transition-state theory on ωB97M-V//PBE0-D3(BJ) gives the gas-phase reaction AsH2(OiPr) → AsH2(OH) + propene (remark: not checked against measurements) a log10 k∞ (s⁻¹) at 200 °C of -14.2, a log10 k∞ (s⁻¹) at 300 °C of -9.3 and a log10 k∞ (s⁻¹) at 400 °C of -5.8.
DFT (r2SCAN) gives an H atom (neighbours Zn at 1.82 Å (which has 4 O), Zn at 1.84 Å (4 O); nearest O at 2.49 and 2.49 Å) with the most spin in its sphere at interstitial H (charge 0; as H on metal; nearest metals Zn at 1.8 Å, Zn at 1.8 Å, Zn at 2.7 Å, Zn at 2.9 Å and Zn at 2.9 Å) in amorphous Ga-Zn mixed oxide with a molar Ga-to-Zn ratio of 1:5 (remark: a learned potential made the glass; this form is never the stable one in HSE06) a spin-up minus spin-down s-electron count in the atomic PAW sphere of 0.174 electrons.
RPBE//r²SCAN+rVV10 predicts that the reaction Mo(NtBu)2(NMe2)2 → Mo(NtBu)(NMe2)2* + NtBu* (Mo(NtBu)2(NMe2)2 = bis(tert-butylimido)bis(dimethylamido)molybdenum) on bare Ru(0001) (1.57 nm² cell) (remark: r2SCAN+rVV10 missed its lab check on barriers; other bonds change too) has an activation energy from the adsorbed state of 0.63 eV, an ETS relative to the separated reactants of 1.19 eV and a largest barrier from a minimum on the path itself of 0.28 eV.
DFT (r2SCAN) gives a nickel-on-aluminum substitution in Al1 N1 (net spin 3 μB at charge 0 and 2 μB at charge -1) (remark: such energies were too low in their lab check) a vertical luminescence energy for conduction-band electron capture, initial defect charge 0 of 2.28 eV, an E_abs for electron photoemission to the conduction band from q = -1 (vertical) of 3.47 eV, a vertical transition energy for radiative hole capture, initial charge state -1 of 1.43 eV and a vertical optical ionization energy, hole to the valence band, initial charge state 0 of 2.63 eV.